Computed values

## Ag2Cu2TiTe4 (I-42m)
MS-PBEl results
theoretical E$_{gap}$: 1.09 eV

## MgBe2SeS2 (Cc), +2.4% uniaxial strain along [001]
HSE06 results
theoretical minimum direct energy gap: 4.006 eV
energy difference ΔE with respect to the unstrained lattice: 3.265 meV/atom
σ$_{uniaxial}$ (tensile > 0): 2.463 GPa

## CaReF$_6$ (#148)
HSE06 results
volume: 18.3 Å3/atom

## HfMo$_3$Se$_2$Te$_6$ (#156)
BEEF-vdW results
volume: 26.7 Å3/atom

## Y5SbP4 (Immm), +6.75% shear strain between [010] and [001]
SevenNet-0 (machine-learned potential) results
energy difference ΔE with respect to the unstrained lattice: 7.880 meV/atom
tangential stress: 1.554 GPa

## CsPbI$_3$ (#140)
HSE06 results
theoretical E$_{gap}$: 2.07 eV

## GaAl$_3$P$_2$Sb$_2$ (#115)
DSH results
theoretical minimum direct energy gap: 1.584 eV

## CsZnInF$_6$ (#149)
DSH results
theoretical E$_{gap}$: 11.18 eV

## Ca$_2$Pd$_2$Li (#71)
r2SCAN results
D$_{calc}$: 4.648 g/cm³
⟨d$_{NN}$⟩: 2.770 angstrom
lattice parameter along the a axis: 4.239 angstrom
cell parameter along the b axis: 5.790 angstrom
c-axis length: 8.730 angstrom
mean distance between the lithium site and the 4 closest atoms: 2.597 angstrom

## MgScPdSn (F-43m)
AM05 results
remark: doubtful
average band velocity magnitude at E$_F$: 5.904 10⁵ m/s

## Na2BaSiTe4 (I-42m)
r2SCAN results
theoretical minimum direct energy gap: 1.387 eV

## CoAlGe (#129)
r2SCAN+rVV10 results
volume: 14.0 Å3/atom

## ZrSb$_2$O$_6$F$_2$ (#164)
rVV10 results
volume: 15.1 Å3/atom

## SrGaH$_5$ (#4)
r2SCAN results
theoretical E$_{gap}$: 3.45 eV

## Zr$_2$CuH$_2$ (#139)
r2SCAN results
ρλ along the c-axis: 13.69 10⁻¹⁶ Ω m²

## NaCdCl$_3$ (#221)
LDA results
remark: without LO-TO splitting
highest Γ-point phonon frequency: 289 1/cm